First-principles data

Crystal & Symmetry & Case & Method & Average DOS within approximately ±0.4 eV of the Fermi level [states/eV per atom] \\
\hline
MoNb₄HfN₆ & R3, rhombohedral & carbon on the nitrogen site (site 1 of 2), C doping level: 8.33% & vdW-DF2 & 0.256 \\